DFT results

| crystal | case | method | remark | Hf 4f7/2 core ionization energy (relative to the vacuum level of the surface with no adsorbate, calibrated using one experimental peak) [eV] |
|---|---|---|---|---|
| SiO2 (amorphous, 4.1 surface F per nm²) | Hf atom (in C4H12HfO4; bonded to 4 O, and to O of the surface) of reacted Hf(OMe)4 (split into C3H9HfO3 (on O) and CH3O (on Si)), adsorption density 0.69 nm⁻² | r²SCAN ΔSCF on r²SCAN+rVV10 geometries | its lab check passed, but had no case like this; one small patch, and a learned potential made the glass; the surface is metastable, as it has a lower form; its calibration, in a metal, may not carry over; other products may be lower; less sure for a transition metal in a compound | 21.99 |
| bare m-HfO2(-111) surface | surface Hf atom (bonded to 6 O, and to C of the adsorbate; 0.8 Å below the adsorbate-free surface's top heavy atom) beside intact adsorbed InMe3, adsorption density 0.76 nm⁻² | PBEsol ΔSCF on r²SCAN+rVV10 geometries | its lab check passed, but had no case like this; its calibration, in a metal, may not carry over; less sure for a transition metal in a compound | 21.28 |